Calculated properties

α-quartz GeO2 [P3121], Al on Ge's site next to a vacancy of O, in its lowest form at each charge | DD-r2SCAN (remark: the pair may not be bound; not checked against measurements) | relaxation volume ΔV<sub>rel</sub> of the -1 charge state, Fermi energy at the valence band edge -2.6 Å³ | ΔV<sub>rel</sub> (q = -1, E<sub>F</sub> = E<sub>C</sub>) -10.2 Å³ | slope of defect formation energy vs. (001) biaxial tensile strain, charge state -1, Fermi level at VBM -5 meV/% | strain sensitivity of the defect formation energy under [100] uniaxial tensile stress, signed minimum over orientations (q = -1, Fermi level at VBM) -14 meV/% | formation energy change per unit tensile strain under [100] uniaxial stress, highest value over orientations, q = -1, E<sub>F</sub> at the valence band maximum 10 meV/%
zircon-type HfSiO<sub>4</sub>, antisite silicon on the hafnium sublattice next to antisite silicon on the hafnium sublattice (Si<sub>Hf</sub>–Si<sub>Hf</sub>), in its lowest form at each charge | DD-r2SCAN (remark: not checked against measurements) | V<sub>rel</sub> (q = 0) -11.3 Å³ | dE_f/dε for biaxial strain in the (001) plane, tension positive, q = 0 131 meV/% | dE_f/dε for uniaxial stress ∥ [100] (ε > 0 in tension, q = 0, min. over orientations) -124 meV/% | strain derivative of the defect formation energy for uniaxial stress along [100] (tensile strain positive), charge state 0, maximum over defect orientations 248 meV/%